Simulation summary

Compound & System & Functional & Remark & Result \\
\hline
interstitial C in the subsurface of Al/Ru-terminated RuAl(110) & 1.3 C atoms/nm², most stable site up to 2.15 Å deep & BEEF-vdW on rescaled rev-vdW-DF2 geometries & the same calculation in rev-vdW-DF2 missed its lab check on pure metals & E$_{abs}$ (C reference: CH$_{4}$(g) − 2 H$_{2}$(g), exothermic if < 0) 2.13 eV; E − E(C on surface) 0.76 eV \\
subsurface interstitial F under the Si/Ti-terminated TiSi(210) surface & axes b < c < a, 1.0 F atoms/nm², most stable site 2.15 to 4.3 Å deep & r2SCAN+rVV10 on rescaled rev-vdW-DF2 geometries & the same calculation in rev-vdW-DF2 missed its lab check on pure metals & energy of absorption per F atom from HF gas, releasing ½ H$_{2}$ gas (negative for exothermic uptake) 1.76 eV; E − E(F on surface) 3.33 eV \\
Rh(110) with subsurface interstitial S & 1.6 S atoms/nm², most stable site up to 2.15 Å deep & r2SCAN+rVV10 on rescaled rev-vdW-DF2 geometries & the same calculation in rev-vdW-DF2 missed its lab check on pure metals; a host atom moved far off its site & ΔE$_{abs}$ of S vs. gas-phase H$_{2}$S − H$_{2}$ (negative = exothermic) 0.85 eV; E − E(S on surface) 3.40 eV \\
Cl in a subsurface interstitial site below the Si-terminated (021) surface of C49-TiSi$_{2}$ & axes a < c < b, 1.2 Cl atoms/nm², most stable site up to 2.37 Å deep & r2SCAN+rVV10 on rescaled rev-vdW-DF2 geometries & the same calculation in rev-vdW-DF2 missed its lab check on pure metals; the real surface would probably be partly covered by its own adatoms; metastable, as a structure with a displaced host atom lies over 1 eV lower & energy of absorption per Cl atom from HCl gas, releasing ½ H$_{2}$ gas (negative for exothermic uptake) 5.57 eV; E − E(Cl on surface) 7.03 eV \\